Crystal; Symmetry; Functional; Remark; Highest zone-center phonon frequency [cm-1]
ScInO3; R3c; MACE-MPA-0+D3(BJ) (machine-learned potential); without LO-TO splitting; 623
IrCoGe2; P21; GGA-PBEsol; without LO-TO splitting; 285
PtPdTe4; C2/m; PET-MAD-S 1.6 (machine-learned potential); without LO-TO splitting; 174
GaBP2; P3m1; GGA-PBEsol; without LO-TO splitting; 707
YSc2In2N5; C2/m; GGA-PBEsol; without LO-TO splitting; 576
TiSi3C4; P3m1; PET-OMAD-S (machine-learned potential); without LO-TO splitting; 855
SnGeSTe; R3m; GGA-PBEsol; without LO-TO splitting; 194
CoCu3; R-3m; GGA-PBEsol; without LO-TO splitting; 278
HfZr2N3; P-3m1; PET-OMAD-S (machine-learned potential); without LO-TO splitting; 551
Li2TaNbO6; R-3; SevenNet-l3i5+D3(BJ) (machine-learned potential); without LO-TO splitting; 876
Li2ZnGeO4 (lithium zinc germanate); C2/m; GGA-PBEsol; without LO-TO splitting; 598
BiSbSeTe2; R3m; PBE+D3(BJ); without LO-TO splitting; 170
CoCu; P2/m; MEAM (force field); without LO-TO splitting; 252
ordered In0.5Ga0.5Sb; P3m1; PET-OMAD-S (machine-learned potential); without LO-TO splitting; 197
PdNiAg2; Pmmm; PET-OMat-S (machine-learned potential); without LO-TO splitting; 200
RuNiSi4; P4/mmm; PET-OMat-S (machine-learned potential); without LO-TO splitting; 372